Within HSE06 on r2SCAN geometries, an O atom (bonded to 1 In and 2 Ga; 1.82 Å from the defect) at interstitial H (charge +1; as a hydroxyl; nearest metals Ga at 2.4 Å, In at 2.6 Å, Ga at 2.8 Å, Ga at 2.9 Å and In at 3.0 Å) in amorphous oxide of In and Ga in the atomic ratio 2:1 (remark: such values missed their lab check; a learned potential made the glass) is found to have a C_Q(¹⁷O) of 5.18 MHz.
Within DFT (PBEsol), the band of the antisymmetric Si-C stretch of CH3 bonded to Si (mixed with the rock of CH3 bonded to Si; 2 modes per cell) at the reacting site after the step N-H* + SiMe3(NMe2) → N-SiMe3* + HNMe2 on (10-10) face of GaN whose topmost Ga atoms each carry one NH2 and whose topmost N atoms each carry one H (1.0 nm² supercell) (remark: another conformer than in r2SCAN+rVV10; the product may have lower forms) is found to have an ω_harm (intensity-weighted mean) of 667 cm^-1.